Calculated properties

We ran r²SCAN0 on Ag4 S5 Se3 Si2 Zn2 [P1] ([100] axis strained uniaxially by +3%) and found that its calculated smallest direct gap is 3.510 eV.
We ran DFT-r2SCAN on IrAsTe [P213] and found that its calculated smallest direct gap is 1.632 eV.